First-principles data

amorphous HfO2 with 6.7 OH/nm², reaction Hf(NEtMe)4 → HfC12H32N4(H)* (in which the surface's O-H bond parts, with what it took from the surface in brackets; Hf(NEtMe)4 = tetrakis(ethylmethylamido)hafnium) at a full inhibitor layer of bis(dimethylamino)dimethylsilane (bound by SiMe2(NMe2)2 + H* → SiC4H12N* + C2H7N; 1.7 per nm²), less one molecule per cell,, surface cell area 1.19 nm², p = 10 Pa by transition-state theory on optB88-vdW//r²SCAN+rVV10 (remark: not checked against measurements; a product has no bond to the surface, and might desorb; crowded by its periodic images; one patch of a glass that a learned potential made; the product can fall back, so it assumes a further step that takes 1 s; with estimated vibrations) => log10 of the net rate per site in s⁻¹ at 150 °C, ignoring competing reactions -1.6, log10 of the net rate per site in s⁻¹ at 250 °C, ignoring competing reactions -1.8, log10 of the net rate per site in s⁻¹ at 350 °C, ignoring competing reactions -4.0